{"formula": "BaMn2O4", "sg": "P21/m", "xc": "r2SCAN+U+rVV10", "theoretical bandgap energy [eV]": 1.78}
{"formula": "Ce₂LuIr₃Sb₃", "sg": "I4̄m2, no. 119", "xc": "PBE", "theoretical bandgap energy [eV]": 0.00}
{"formula": "Li₂MnCl₄", "sg": "I4/mmm, no. 139", "xc": "r2SCAN+U+rVV10", "theoretical bandgap energy [eV]": 4.73}
{"formula": "NaNi₂AlO₆", "sg": "P2/m, no. 10", "xc": "r2SCAN+rVV10", "theoretical bandgap energy [eV]": 1.91}
{"formula": "Rb₂Pt₄AgTl₃", "sg": "P4̄m2, no. 115", "xc": "r²SCAN", "theoretical bandgap energy [eV]": 0.00}
{"formula": "Tb5O4(SeO3)2Cl3", "sg": "C2/m", "xc": "HSE06", "remark": "4f levels left out", "theoretical bandgap energy [eV]": 5.59}
{"formula": "Cs3Au3SbAs", "sg": "R3m", "xc": "HSE06", "theoretical bandgap energy [eV]": 1.75}
{"formula": "Nb₄Co₅Sb₅", "sg": "I4̄, no. 82", "xc": "HSE06", "theoretical bandgap energy [eV]": 1.48}
{"formula": "LiEuCl3", "sg": "Cmcm", "xc": "r²SCAN", "theoretical bandgap energy [eV]": 1.10}
{"formula": "AgAsSe₂", "sg": "R3̄m, no. 166", "xc": "HSE06", "theoretical bandgap energy [eV]": 0.37, "lab value": "AgAsSe2 (rocksalt (B1), Fm-3m): band gap 0.9 eV"}
{"formula": "La₂GaGe₂", "sg": "Cmcm, no. 63", "xc": "r²SCAN", "theoretical bandgap energy [eV]": 0.00}
{"formula": "RaSr₂TeO₆", "sg": "R3m, no. 160", "xc": "an optimally tuned hybrid with spin-orbit coupling", "theoretical bandgap energy [eV]": 5.85}
{"formula": "Ag₂BaGeSe₄", "sg": "I222, no. 23", "xc": "HSE06", "theoretical bandgap energy [eV]": 1.05, "lab value": "band gap 1.57 eV (orthorhombic)"}
{"formula": "CsAg₂AuTe₂", "sg": "C2/m, no. 12", "xc": "r²SCAN", "theoretical bandgap energy [eV]": 0.69}
{"formula": "Mo₂NH", "sg": "P6₃/mmc, no. 194", "case": "spin polarization neglected", "xc": "r²SCAN", "theoretical bandgap energy [eV]": 0.00}
{"formula": "K₂Ag₂SnS₄", "sg": "Fddd, no. 70", "xc": "HSE06", "theoretical bandgap energy [eV]": 2.56, "lab value": "K2Ag2SnS4 (orthorhombic): band gap 2.66 eV"}
{"formula": "Li2Ga2Se3S", "sg": "P21", "xc": "PBE", "theoretical bandgap energy [eV]": 2.22}
{"formula": "LaAsTe", "sg": "Pnma", "case": "start: r²SCAN", "xc": "GW (G0W0 from r2SCAN)", "theoretical bandgap energy [eV]": 0.44}
{"formula": "BaCa₅O₆", "sg": "C2/m, no. 12", "xc": "HSE06", "theoretical bandgap energy [eV]": 4.79}
{"formula": "RbInCrF4", "sg": "Cm", "xc": "r2SCANh", "theoretical bandgap energy [eV]": 2.94}
{"formula": "ScZr₂Ni₉", "sg": "P6₃/mmc, no. 194", "xc": "r²SCAN", "theoretical bandgap energy [eV]": 0.00}
{"formula": "TlLuZrS₆", "sg": "Pmmm, no. 47", "xc": "r2SCAN+rVV10", "theoretical bandgap energy [eV]": 0.46}
{"formula": "Zn4AlP", "sg": "F-43m", "xc": "HSE06", "theoretical bandgap energy [eV]": 2.74}
{"formula": "LuSF", "sg": "R-3m", "xc": "DD-r2SCANH with spin-orbit coupling", "theoretical bandgap energy [eV]": 4.22}